First-principles data

Calculations on the Bi<sub>Sn</sub> defect in Ba<sub>2</sub>Ir<sub>2</sub>SiSn (space group P4mm, No. 99) (1 in 4) with HISS yield a mean density of states in a window of roughly ±0.4 eV centred on E<sub>F</sub> of 0.466 states/eV per atom. Calculations on Mo substituting for Ti in Ti2ZnN (space group P63/mmc) (1 in 16) with r2SCAN meta-GGA yield a mean density of states in a window of roughly ±0.4 eV centred on E<sub>F</sub> of 0.496 states/eV per atom. With HSE06 hybrid DFT, we obtain for the V<sub>S</sub><sup>0</sup> defect in S<sub>2</sub>Sc<sub>3</sub> (space group R-3m, No. 166) (35-atom cell) a mean density of states in a window of roughly ±0.4 eV centred on E<sub>F</sub> of 0.601 states/eV per atom. With HSE06 hybrid DFT, we obtain for Ag<sub>2</sub>Cu<sub>7</sub> (space group C2/m, No. 12) a mean density of states in a window of roughly ±0.4 eV centred on E<sub>F</sub> of 0.239 states/eV per atom. With DFT-LDA, we obtain for CLaNi<sub>2</sub>Sb (space group Cmcm, No. 63) a mean density of states in a window of roughly ±0.4 eV centred on E<sub>F</sub> of 0.749 states/eV per atom. Calculations on the Mo<sub>V</sub> defect in Mg<sub>2</sub>O<sub>4</sub>V (space group Fd-3m, No. 227) (1 in 4) with DFT-LDA yield a mean density of states in a window of roughly ±0.4 eV centred on E<sub>F</sub> of 0.372 states/eV per atom, a spin polarization near E<sub>F</sub> of 96.00 %, a M<sub>tot</sub> per cell of 4.999 μ_B and a largest single-site spin moment (m<sub>max</sub>) of 1.293 μ_B. Calculations on In substituting for Si (next to 4 Mo, 6 Si and 2 W) in W2TiMoSi4 (space group Pmm2) (1 in 16) with rMS-RPBEl yield a mean density of states in a window of roughly ±0.4 eV centred on E<sub>F</sub> of 0.499 states/eV per atom. Calculations on the V<sub>Zr</sub><sup>0</sup> defect (13-fold site) in AgPdZr<sub>4</sub> (space group P4/mmm, No. 123) (24-atom cell) with SCAN+rVV10 yield a mean density of states in a window of roughly ±0.4 eV centred on E<sub>F</sub> of 0.757 states/eV per atom. Calculations on the Cu<sub>Ni</sub> defect (site 2 of 7) in Ge<sub>4</sub>Ni<sub>7</sub>Pd (space group Pm, No. 6) (1 in 14) with vdW-DF yield a mean density of states in a window of roughly ±0.4 eV centred on E<sub>F</sub> of 0.457 states/eV per atom. Calculations on Ni<sub>6</sub>W<sub>7</sub> (space group R-3m, No. 166) with DFT (PBEsol) yield a mean density of states in a window of roughly ±0.4 eV centred on E<sub>F</sub> of 0.956 states/eV per atom, a Hill-averaged shear modulus G<sub>H</sub> of 88.03 GPa, a polycrystalline Young's modulus (Hill) of 240.6 GPa, a C<sub>11</sub> of 417.0 GPa, a C<sub>12</sub> of 298.2 GPa and a C<sub>13</sub> of 198.6 GPa. Calculations on Sb substituting for Ta in Ba3LaTa2O9 (space group P-3m1) (1 in 6) with HSE12s (remark: doubtful: the average over energy may be far from the value at the Fermi level itself, and can even change the other way) yield a mean density of states in a window of roughly ±0.4 eV centred on E<sub>F</sub> of 0.136 states/eV per atom. With r2SCAN meta-GGA, we obtain for the V<sub>In</sub><sup>0</sup> defect (6-fold site) in Cu<sub>2</sub>In<sub>3</sub> (space group P-3m1, No. 164) (30-atom cell) a mean density of states in a window of roughly ±0.4 eV centred on E<sub>F</sub> of 0.336 states/eV per atom. With rVV10, we obtain for the As<sub>S</sub> defect (site 4 of 4) in MoS<sub>8</sub>TaV<sub>2</sub> (space group Pmm2, No. 25) (1 in 16) a mean density of states in a window of roughly ±0.4 eV centred on E<sub>F</sub> of 0.507 states/eV per atom, a M<sub>tot</sub> per cell of 0.001 μ_B and a largest single-site spin moment (m<sub>max</sub>) of 0.001 μ_B. With HSE06 hybrid DFT, we obtain for the Ga<sub>Pt</sub><sup>0</sup> defect in GaPtSc (space group P-6m2, No. 187) (36-atom cell) a mean density of states in a window of roughly ±0.4 eV centred on E<sub>F</sub> of 0.378 states/eV per atom. With mBEEF, we obtain for the Al<sub>B</sub> defect in tetragonal BFe<sub>2</sub> (space group I4/mcm, No. 140) (1 in 8) a mean density of states in a window of roughly ±0.4 eV centred on E<sub>F</sub> of 0.480 states/eV per atom, a spin polarization near E<sub>F</sub> of -46.74 % and a largest single-site spin moment (m<sub>max</sub>) of 2.527 μ_B. Calculations on Zr4Ta2Si3C2 (space group C2) with r2SCAN meta-GGA yield a mean density of states in a window of roughly ±0.4 eV centred on E<sub>F</sub> of 0.384 states/eV per atom, a Hill-averaged shear modulus G<sub>H</sub> of 53.55 GPa, a polycrystalline Young's modulus (Hill) of 141.3 GPa, a ΔH<sub>mix</sub> relative to Zr<sub>4</sub>Ta<sub>2</sub>C<sub>5</sub> (C2/m) and Zr<sub>4</sub>Ta<sub>2</sub>Si<sub>5</sub> (C2/m) of 208.2 meV per atom, a Poisson's ratio ν<sub>H</sub> in the Hill approximation of 0.319 and a longitudinal wave speed c<sub>L</sub> in a polycrystal of 5.224 km s⁻¹. Calculations on a neutral Ta vacancy (site 3 of 3) in Ta6NbWC8 (space group Immm) (32-atom cell) with DFT-LDA yield a mean density of states in a window of roughly ±0.4 eV centred on E<sub>F</sub> of 0.329 states/eV per atom. Calculations on PtTe<sub>2</sub> (space group P-3m1, No. 164) with SCAN+rVV10 yield a mean density of states in a window of roughly ±0.4 eV centred on E<sub>F</sub> of 0.359 states/eV per atom. With r2SCAN meta-GGA, we obtain for the K<sub>Cs</sub> defect in ClCs<sub>2</sub>I<sub>5</sub>Nb (space group I4mm, No. 107) (12.5% K) a mean density of states in a window of roughly ±0.4 eV centred on E<sub>F</sub> of 0.771 states/eV per atom. With r²SCAN+SOC, we obtain for Pt<sub>2</sub>Se<sub>3</sub>Te (space group P3m1, No. 156) a mean density of states in a window of roughly ±0.4 eV centred on E<sub>F</sub> of 0.288 states/eV per atom. Calculations on the C<sub>i</sub><sup>0</sup> defect in BiCu<sub>6</sub>O<sub>8</sub> (space group Fm-3m, No. 225) (30-atom cell) with HSE12 yield a mean density of states in a window of roughly ±0.4 eV centred on E<sub>F</sub> of 0.285 states/eV per atom. With HISS, we obtain for the Li<sub>Mo</sub> defect in Mo (1 in 32) (remark: doubtful) a mean density of states in a window of roughly ±0.4 eV centred on E<sub>F</sub> of 0.405 states/eV per atom. With DFT-LDA, we obtain for BiTi<sub>7</sub> (space group I4/mmm, No. 139) a mean density of states in a window of roughly ±0.4 eV centred on E<sub>F</sub> of 1.405 states/eV per atom. Calculations on the Mg<sub>Ni</sub><sup>0</sup> defect in AlMgNiRu (space group F-43m, No. 216) (32-atom cell) with optB86b-vdW yield a mean density of states in a window of roughly ±0.4 eV centred on E<sub>F</sub> of 0.390 states/eV per atom. Calculations on the V<sub>Nb</sub><sup>0</sup> defect in Cr<sub>3</sub>Nb<sub>2</sub>Si (space group P6<sub>3</sub>/mmc, No. 194) (36-atom cell) with DFT (PBEsol) yield a mean density of states in a window of roughly ±0.4 eV centred on E<sub>F</sub> of 0.714 states/eV per atom. With GAM, we obtain for the As<sub>Te</sub> defect (next to 3 Hf) in a sheet of Hf<sub>3</sub>Se<sub>6</sub>SnTe<sub>2</sub> (1 in 6) a mean density of states in a window of roughly ±0.4 eV centred on E<sub>F</sub> of 0.200 states/eV per atom. Calculations on Ti<sub>5</sub>V<sub>7</sub> (space group P-3m1, No. 164) with r2SCAN meta-GGA yield a mean density of states in a window of roughly ±0.4 eV centred on E<sub>F</sub> of 1.921 states/eV per atom. With r2SCAN meta-GGA, we obtain for the Fe<sub>Pt</sub> defect (next to 3 Pt and 3 Te) in mitrofanovite Pt<sub>3</sub>Te<sub>4</sub> (1 in 12) a mean density of states in a window of roughly ±0.4 eV centred on E<sub>F</sub> of 0.331 states/eV per atom, a spin polarization near E<sub>F</sub> of -0.89 %, a M<sub>tot</sub> per cell of 2.953 μ_B and a largest single-site spin moment (m<sub>max</sub>) of 3.143 μ_B. Calculations on the Au<sub>Pd</sub> defect (next to 3 Ca and 6 In) in CaInPd (space group P31m, No. 157) (1 in 9) with HSEsol yield a mean density of states in a window of roughly ±0.4 eV centred on E<sub>F</sub> of 0.399 states/eV per atom. With HSE06 hybrid DFT, we obtain for Ti5MoCu2 (space group I4/mmm) a mean density of states in a window of roughly ±0.4 eV centred on E<sub>F</sub> of 0.964 states/eV per atom. Calculations on BrTe<sub>11</sub>Ti<sub>15</sub> (space group Cm, No. 8) with DFT-LDA yield a mean density of states in a window of roughly ±0.4 eV centred on E<sub>F</sub> of 0.880 states/eV per atom. Calculations on Nb substituting for V in Ta2V3Co (space group R-3m) (1 in 12) with DFT-LDA yield a mean density of states in a window of roughly ±0.4 eV centred on E<sub>F</sub> of 1.125 states/eV per atom.